DFT results

Compound; Symmetry; System; experimental value; Functional; Remark; Result
Ti2Mo2CN; I-4m2; -; -; GGA-PBE; -; average volume per atom 12.8 Å^3/atom
orthorhombic Sr3Fe2O5; Immm; -; -; GGA-PBEsol; -; minimum optical phonon frequency ω_min at the Γ point (imaginary modes negative) 94.38 cm-1
KMgBi; P4/nmm; (100) surface, 7.3 Å film; -; GGA-PBEsol; -; electron affinity (EA) 3.25 eV
monoclinic SbAs4; C2/m; As_i^×, 30-atom cell, Sb-rich; -; GGA-PBEsol; doubtful: it includes the strain energy of another functional's geometry; formation enthalpy 1.93 eV
Ga2AsCl; Pmn21; -; -; GGA-PBEsol; -; harmonic average of the effective mass of holes over crystal directions 0.619 m_e
purple gold (Al2Au); -; -; formation enthalpy = -30.2 kcal/mol (298 K); DFT-LDA; doubtful: it includes the strain energy of another functional's geometry; formation enthalpy -0.49 eV per atom
rhombohedral InGaAl2O6; R3; Sn_In, 1 in 4; -; GGA-PBE; -; "cell length a 5.086 angstrom; cell parameter along the c axis 13.50 angstrom; average of the 6 shortest interatomic distances from the doping site 2.221 angstrom; atomic volume change ΔΩ/Ω_0 0.700 %"
(100) orthorhombic Ni2GeSi surface; Pmn21; 6.7 Å film; -; DFT-LDA; doubtful: it includes the strain energy of another functional's geometry; surface energy σ 2.06 J/m2
rhombohedral TiAl3O6; R3; -; -; GGA-PBEsol; -; "cell length a 4.876 angstrom; cell parameter along the c axis 13.23 angstrom; mass density 4.112 g/cm3; mean nearest-neighbour (NN) spacing 1.881 angstrom; average bond length from Al to its 6 closest atoms 1.930 angstrom"
triclinic Cd3Hg3Se2Te4; P1; Sb_Se (site 1 of 2), 1 in 4; -; r2SCAN+D3(BJ); doubtful: it includes the strain energy of another functional's geometry; energy of substitution 1.78 eV
(11-20) rhombohedral SnSi3 surface; R3m; 12.2 Å film, hydrogen-capped; -; r²SCAN; -; theoretical E_g 1.11 eV
beta-Ga2O3; C2/m; -; band gap = 4.85 eV (300 K); GLLB-SC; -; theoretical E_g 4.55 eV
(100) monoclinic ZrO2 surface; C2/m; 19.0 Å film; -; GGA-PBEsol; -; ionization potential (IP) 7.06 eV
orthorhombic SnGe7; Amm2; Tl_Sn, 1 in 4; -; MACE-MPA-0 (machine-learned potential); -; energy of substitution 0.90 eV
tetragonal Sr4Sb4BiP3; I4mm; -; -; r²SCAN; -; average volume per atom 31.1 Å^3/atom
tetragonal BiF5; I4/m; Hf_Bi, 1 in 4; -; GGA-PBE; -; "total spin moment per cell 1 Bohr magnetons; highest spin magnetic moment among all atomic sites 0.497 Bohr magnetons"
(11-20) hexagonal CoAg2Sn2 surface; P-6m2; 4.4 Å film; -; GGA-PBEsol; -; "mean nearest-neighbour (NN) spacing 2.642 angstrom; height difference between the highest and lowest nuclei in the film 2.555 angstrom; separation of the closest pair of atoms 2.545 angstrom"
monoclinic Hf2TiS6; C2/m; 2D slab, 1 layer; -; PBE+D3(BJ); -; electron affinity (EA) 5.57 eV
monoclinic LaYTaNbO8; C2; -; -; GGA-PBE; doubtful: it includes the strain energy of another functional's geometry; formation enthalpy -3.20 eV per atom
rutile SnO2; P42/mnm; -; formation enthalpy = -580.7 kJ/mol (tetragonal, 298 K); GGA-PBEsol; -; formation enthalpy -1.75 eV per atom
orthorhombic MgZnO2; Pmmn; -; -; MACE-MPA-0 (machine-learned potential); -; average volume per atom 9.9 Å^3/atom
(10-10) wurtzite AlAs surface; -; 10.4 Å film; AlAs (F-43m): ionisation energy = 6 eV; GGA-PBE; -; ionization potential (IP) 5.23 eV
(010) orthorhombic W2GeSi3 surface; Amm2; 4.6 Å film; -; PW91; -; E_vac − E_F 4.74 eV
trigonal Cd4MgHg3S4Se4; P3m1; -; -; GGA-PBE; -; conduction-band effective mass 0.05 m_e
(100) monoclinic Hf4PtCd surface; C2/m; 22.6 Å film; -; r²SCAN; -; density of states within about 0.2 eV of the Fermi energy 0.850 states/eV per atom
2H-MoTe2; P63/mmc; under +2% of biaxial strain in the (0001) plane; unstrained MoTe2 (2H (α), P63/mmc): a = 3.522 Å; rev-vdW-DF2; -; "cell length a 3.604 angstrom; cell parameter along the c axis 13.90 angstrom"
trigonal MgCd2ZnS4; P3m1; Sb_Zn, 1 in 4; -; GGA-PBEsol; -; energy of substitution 2.69 eV
(001) CrB-type CaSi surface; -; 3.9 Å film; -; GGA-PBE; -; surface energy σ 0.90 J/m2
(110) orthorhombic GeSiO4 surface; C2221; 5.0 Å film; -; vdW-DF-cx; doubtful: it includes the strain energy of another functional's geometry; surface energy σ 0.72 J/m2
WSeTe; R3m; -; -; r2SCAN+D3(BJ); -; "cell length a 3.416 angstrom; cell parameter along the c axis 20.38 angstrom; mass density 9.446 g/cm3; mean nearest-neighbour (NN) spacing 2.599 angstrom; average bond length from W to its 6 closest atoms 2.627 angstrom"
Cu3ZnPd2; P-3m1; -; -; GGA-PBE; -; density of states within about 0.4 eV of the Fermi energy 0.348 states/eV per atom
tetragonal TaNb3CN3; P4mm; -; -; GGA-PBE; -; density of states within about 0.4 eV of the Fermi energy 0.400 states/eV per atom